1. amorphous InGaZnO4 of low density (4.75 g/cm³), In atom (neighbours O at 2.05, 2.10 and 2.18 Å; H at 1.70 Å; nearest metal Zn at 2.99 Å; 1.7 Å from the defect) at an O vacancy holding two H (charge 0; as two H on metals; the missing O was bonded to 2 In and 1 Ga; nearest metals Ga at 1.9 Å, In at 2.3 Å, In at 2.3 Å, In at 3.5 Å and Zn at 4.0 Å): LAK ΔSCF on r2SCAN geometries (remark: not checked against measurements; a learned potential made the glass) core-level In 3d binding-energy shift (relative to its element's mean in the defect-free film) 0.01 eV